Simulation summary

Ru(EtCp)2 adsorbed on a free monolayer of MoS2, with one top S in 16 missing, 0.72 intact molecules per nm² by r2SCAN+rVV10 (remark: the gap nearly closes, so it's sensitive to the cell and method) → shortest nonbonded H···S distance between adsorbate H and surface S 2.85 Å